DFT results

## the reaction Ru(CH2CHCHCH2)(PhEt)* → Ru(CH2CHCHCH)(PhEt)* + H* on Ru(10-11), PhEt: ethylbenzene
RPBE//rev-vdW-DF2 results
remark: the barrier may be far too high, as the path may not begin at the reactant's lowest pose
ETS − EIS, with the adsorbed reactant as initial state: 0.83 eV
apparent activation energy relative to the gas-phase reactant: -1.13 eV

## CH3N(CH)CH3* → CH3N(C)CH3* + H* on Rh(111)
RPBE//rev-vdW-DF2 results
ETS − EIS, with the adsorbed reactant as initial state: 0.38 eV

## BH2F* → BHF* + H* on Mo(111)
optB88-vdW//rev-vdW-DF2 results
remark: the same calculation in rev-vdW-DF2 missed its lab check
ETS − EIS, with the adsorbed reactant as initial state: 0.26 eV
apparent activation energy relative to the gas-phase reactant: -1.55 eV